Calculated properties

ωB97M-V//PBE0-D3(BJ) run on the gas-phase reaction Si(NiPr2)(OMe)3 → SiH(OMe)3 + iPrN=CMe2 (remark: not checked against measurements) finished: ΔH‡ (298 K), one step = 285.6 kJ mol⁻¹, Δ‡G (one step, 298 K, 1 bar) = 292 kJ mol⁻¹, Δ‡G (one step, 500 K, 1 bar) = 295 kJ mol⁻¹, Δ‡G (one step, 700 K, 1 bar) = 296 kJ mol⁻¹
PBE0-D3(BJ)//ωB97X-D3(BJ) run on gas-phase oxidative-addition pathway from IrH(CO)3 + HCl to IrH2Cl(CO)3 (remark: the same calculation in ωB97M-V missed its lab check on activation energies) finished: enthalpic barrier at 298 K from infinitely separated reactants along the singlet reaction path = 30.4 kJ mol⁻¹
CCSD(T)//PBE0-D3(BJ) run on gas-phase reaction GaH2(OMe) → GaH + MeOH (remark: not checked against measurements) finished: ΔH‡ (298 K), one step = 233.5 kJ mol⁻¹
ωB97M(2)//PBE0-D3(BJ) run on the gas-phase reaction PEt3 + HF → PEt2F + C2H6 (remark: not checked against measurements; the barrier from the reactants' complex may be much higher) finished: single-step enthalpy of the transition state relative to separated reactants at 298 K = 248.3 kJ mol⁻¹
r²SCAN-D4//PBE0-D3(BJ) run on gas-phase reaction InH2(OH) → InH + H2O (remark: not checked against measurements) finished: ΔH‡ (298 K), one step = 170.8 kJ mol⁻¹
CCSD(T)//PBE0-D3(BJ) run on gas-phase reaction Ge(OiPr)2 → GeH(OiPr) + Me2CO (remark: not checked against measurements; the saddle lies below the separated products) finished: ΔH‡ (298 K), one step = 135.3 kJ mol⁻¹
CCSD(T)//PBE0-D3(BJ) run on gas-phase reaction AsH2(SH) → AsH + H2S (remark: not checked against measurements; the products need a change of spin) finished: ΔH‡ (298 K), one step = 198.3 kJ mol⁻¹
r²SCAN-D4//PBE0-D3(BJ) run on the gas-phase reaction ZnCl(NEt2) → ZnCl(NHEt) + C2H4 (remark: not checked against measurements) finished: ΔH‡ (298 K), one step = 256.8 kJ mol⁻¹
PW6B95-D3(BJ)//ωB97X-D3(BJ) run on the gas-phase insertion SiCl(CH3)3 + SiCl2 → CH3SiCl(CH3)SiCl2CH3 (remark: the same calculation in ωB97M-V missed its lab check on activation energies) finished: enthalpic barrier at 298 K from infinitely separated reactants along the singlet reaction path = 96.9 kJ mol⁻¹
PBE0-D3(BJ) run on gas-phase reaction Si2H6 + H2O → SiH2(SiH3)(OH) + H2 (remark: not checked against measurements; the barrier from the reactants' complex may be much higher) finished: single-step enthalpy of the transition state relative to separated reactants at 298 K = 140.3 kJ mol⁻¹, S(TS) − ΣS(separated reactants) at 298 K and 1 bar, one step = -130 J/(mol K)
PBE0-D3(BJ)//ωB97X-D3(BJ) run on gas-phase reaction MoO2Br2 + Si(OOH)(OSiH3)3 → MoO(OOSi(OSiH3)3)(OH)Br2, second reactant: a molecular model of a hydroperoxide; surface modeled: silica (remark: not checked against measurements; another of the model's groups binds in the highest saddle, which may lie too low) finished: enthalpic barrier at 298 K from infinitely separated reactants along the singlet reaction path = 48.8 kJ mol⁻¹
PBE0-D3(BJ) run on the gas-phase reaction Al(OEt)3 + H2O → Al(OH)(OEt)2 + EtOH (remark: not checked against measurements; the saddle lies below the separated products; the reactants first form a complex; the barrier from the reactants' complex may be much higher) finished: single-step enthalpy of the transition state relative to separated reactants at 298 K = -71.2 kJ mol⁻¹, S(TS) − ΣS(separated reactants) at 298 K and 1 bar, one step = -163 J/(mol K)